Calculated properties

formula	symmetry	functional	result
CsSr2Cl5	P4/mmm	r²SCAN+rVV10	magnetic moment per atom 0.00 μB/atom
KMnTaCl7	P42/mmc	r²SCAN+rVV10	ρ 3.53 g/cm^3; energy above the lowest-energy combination of other phases 58 meV/atom; cohesive energy 3.94 eV per atom
GdCo2NiB2	Cmmm	r²SCAN	maximum magnetic moment on an individual atom 7.05 μ_B; μ_0M_s 1.26 T; magnitude of the spin polarization at the Fermi level 19 %
KUAsS	P4/nmm	r²SCAN	E_f -1.15 eV per atom
Ti3MoSi8	C222	r²SCAN	K0 164 GPa
Lu2Si3O9	P-62m	r²SCAN+D3	E_f -3.27 eV per atom
K2AgTaS4	Fddd	HSE06	calculated min. direct gap 3.41 eV
LiMnPdSi	F-43m	r²SCAN	E_f -0.47 eV per atom
Be3O(CN2)2	P-3m1	r²SCAN	ρ 2.71 g/cm^3; cohesive energy 5.52 eV per atom
CsAgClF2	I4/mcm	r²SCAN	magnetic moment per atom 0.00 μB/atom
NiAs-type nickel bismuthide	-	r²SCAN+rVV10	mean atomic volume 18.9 Å³/atom
Ba3BN3	P4/mmm	r²SCAN	E_f -1.01 eV per atom